{"formula": "lanthanum oxysulfate", "sg": "C2/c", "case": "magnesium substituting for lanthanum, in the growth environment that most promotes this defect", "xc": "r²SCAN with HSE06 band edges", "formation energy in the +2 charge state with the Fermi level at the valence band maximum [eV]": 0.28, "formation energy in the +1 charge state with the Fermi level at the valence band maximum [eV]": 1.23, "formation energy in the 0 charge state with the Fermi level at the valence band maximum [eV]": 2.93, "formation energy in the -1 charge state with the Fermi level at the valence band maximum [eV]": 3.93}
{"formula": "akimotoite (magnesium metasilicate)", "case": "magnesium on the silicon site, in the growth environment that most promotes this defect", "xc": "r²SCAN with HSE06 band edges", "remark": "further charges may be stable", "formation energy in the -1 charge state with the Fermi level at the valence band maximum [eV]": 5.42, "formation energy in the -2 charge state with the Fermi level at the valence band maximum [eV]": 8.36}